Simulation summary

Ba2Mg4SbAsBi2 [Cm] / DFT (LDA) (remark: doubtful) / mean electron mass 0.07 electron masses
GaAl4N5 [I-4] / DFT-PBEsol (remark: doubtful) / mean electron mass 0.37 electron masses
palmierite-type V₂Sr₃O₈ / vdW-DF3-opt2 / mean electron mass 1.97 electron masses
Hf₂ZrTiS₈ (hafnium zirconium titanium sulfide) [Pm] / r²SCAN+D3(BJ) (remark: doubtful) / mean electron mass 0.80 electron masses
CsCaSbBr6 [P312] / DFT-PBEsol / mean electron mass 1.10 electron masses
ordered Sn₂.₅Si₀.₅N₄ [Pm] / DFT-PBEsol / mean electron mass 0.16 electron masses
Sc₂LuMg₃N₃O₃ [C2/m] / DFT-PBEsol / mean electron mass 0.19 electron masses
CaSrSCl₂ [P2/m] / vdW-DF-C09 / mean electron mass 0.68 electron masses